| crystal | symmetry | method | result |
|---|---|---|---|
| Ba5Si2Te | I4/mcm | r²SCAN | average atomic basin volume of barium from Bader analysis 34.4 Å^3; average atomic basin volume of silicon from Bader analysis 41.1 Å^3; average atomic basin volume of tellurium from Bader analysis 53.7 Å^3 |
| RbScSnI6 | P312 | r²SCAN+rVV10 | E(VB) − E(VB−1) 0.66 eV |
| La4BiNSe2 | Cmcm, no. 63 | r²SCAN+rVV10 | EFG Vzz (Bi) 41.0 ×10²¹ V/m²; η of the EFG at Bi 0.20; magnitude of e²qQ/h at the Bi site 419 MHz; highest pure quadrupole resonance frequency of bismuth 69.5 MHz; EFG Vzz (N) 1.10 ×10²¹ V/m²; η of the EFG at N 0.16 |
| Li2CrP2O7 | P2_1, no. 4 | r²SCAN+U | me* (DOS) 4.5 m_e; CB effective density of states at 300 K 2.4e+20 cm⁻³; separation between the lowest conduction band and the next one of the same spin 0.10 eV; spin splitting between the conduction band edges 0.75 eV; effective mass of holes 10 m_e; m*_DOS,h 7.0 m_e |
| Sr2NiRuIn4 | Amm2 | r²SCAN | magnitude of e²qQ/h at the Ru site 46.2 MHz; highest pure quadrupole resonance frequency of ruthenium 13.0 MHz |
| La2Au4Al3Ge | P-4m2 | r²SCAN | atomic volume 20.9 Å3/atom |
| Pd8Ga | I4/mmm, no. 139 | r²SCAN | average atomic basin volume of palladium from Bader analysis 15.4 Å^3; average atomic basin volume of gallium from Bader analysis 10.9 Å^3 |
| Pr3Ni | Pnma, no. 62 | r²SCAN | Fermi-level density of states 0.93 per eV per atom |
| C16H22O14P4Pr2 | P-1, no. 2 | r²SCAN+rVV10 | K0 35 GPa |
| MoFeRh14 | P4/mmm, no. 123 | r²SCAN | average Mo Bader charge 1.03 e; average Fe Bader charge 0.79 e; average Rh Bader charge -0.13 e |
| Ti2SnS | R3m, no. 160 | r²SCAN | atomic volume 17.6 Å3/atom |
| Ba2Rh3Ir2B4 | Fmmm, no. 69 | r²SCAN | average atomic basin volume of barium from Bader analysis 21.6 Å^3; average atomic basin volume of rhodium from Bader analysis 17.2 Å^3; average atomic basin volume of iridium from Bader analysis 18.4 Å^3; average atomic basin volume of boron from Bader analysis 8.8 Å^3 |
| Mn3Co20B6 | Fm-3m | r²SCAN | average atomic basin volume of manganese from Bader analysis 10.3 Å^3; average atomic basin volume of cobalt from Bader analysis 10.4 Å^3; average atomic basin volume of boron from Bader analysis 7.5 Å^3 |
| La2Au2Al | C2/m, no. 12 | r²SCAN | net spin magnetic moment including spin–orbit interaction 0.27 μB per formula unit |
| BaAg7F12 | Im-3, no. 204 | r²SCAN | magnetic ordering (Curie) temperature 193 K; mean-field ordering temperature 338 K; ΘCW 338 K; magnon bandwidth 665 meV |
| NbS2Br2 | P-1, no. 2 | r²SCAN+rVV10 shifted to the HSE06 gap | n∞ 2.46; optical dielectric constant 6.05; refractive index at 589 nm 2.63; optical anisotropy Δn in the long-wavelength limit 0.203; birefringence at 589 nm 0.290; direct absorption onset at α = 1 μm⁻¹ 2.63 eV |